Computed values

Al1 Mo1 Zn2 [P4/mmm, No. 123] by DFT-HSE06 => electronic DOS in a window of about ±0.2 eV centered on the Fermi energy 0.409 states/eV per atom, average electron speed at the Fermi level 4.932 10⁵ m/s, Hill-averaged shear modulus GH 79.01 GPa, E_Hill 200.7 GPa, elastic constant C11 213.3 GPa, elastic constant C12 112.1 GPa
Cu3 Hf2 Sc1 [P4/mmm, No. 123] by r²SCAN+SOC => electronic DOS in a window of about ±0.2 eV centered on the Fermi energy 1.159 states/eV per atom
Ga1 V1 Zr1 [P4/nmm, No. 129] by DFT-r2SCAN => electronic DOS in a window of about ±0.2 eV centered on the Fermi energy 0.844 states/eV per atom
RuAgBi2O6 [R3] by WC => electronic DOS in a window of about ±0.2 eV centered on the Fermi energy 0.519 states/eV per atom, spin polarisation near the Fermi level -19.86 %, max. atomic spin moment ms 0.351 Bohr magnetons